Within LAK on r2SCAN geometries, a Zn atom (bonded to 4 O; to 5 O without the defect; 2.48 Å from the defect) at an O vacancy holding two H (charge +2; as one H on metal and a hydroxyl; the missing O was bonded to 2 In, 1 Ga and 1 Zn; nearest metals Ga at 2.0 Å, In at 2.2 Å, Zn at 2.5 Å, In at 2.5 Å and Zn at 3.2 Å) in amorphous InGaZnO<sub>4</sub> (remark: such values missed their lab check; a learned potential made the glass) is found to have a quadrupole coupling C_Q of ⁶⁷Zn of 30.4 MHz.